{"compound": "TiCoNi2Al2", "system": "film with its surfaces parallel to the (010) planes, about 12 Å thick (on the ordered crystal's own axes), with Ge for the outermost Al", "method": "r²SCAN", "theoretical band gap Eg [eV]": 0.00}
{"compound": "trigonal Cs3Rb3Bi2", "space_group": "P3m1, No. 156", "method": "HSE06", "remark": "doubtful", "theoretical band gap Eg [eV]": 0.35}
{"compound": "monoclinic InGa3N3As", "space_group": "Cm, No. 8", "system": "(010) surface plane, 7.0 Å film", "method": "HSE06", "theoretical band gap Eg [eV]": 1.49}
{"compound": "rhombohedral CrS2", "space_group": "R3m, No. 160", "system": "2D sheet, 1 layer", "method": "HISS", "theoretical band gap Eg [eV]": 1.14}
{"compound": "cubic HfFe2Ge", "space_group": "Fm-3m, No. 225", "method": "r²SCAN", "theoretical band gap Eg [eV]": 0.50}
{"compound": "orthorhombic MgSn2O3", "space_group": "Pmm2, No. 25", "method": "HISS+SOC", "theoretical band gap Eg [eV]": 1.54}
{"compound": "Hf2Au3Cu", "space_group": "P4mm", "method": "r²SCAN", "theoretical band gap Eg [eV]": 0.00}
{"compound": "tetragonal RbK2H2F", "space_group": "I4/mmm, No. 139", "system": "(100) surface plane, 7.9 Å film", "method": "LDA", "theoretical band gap Eg [eV]": 2.36}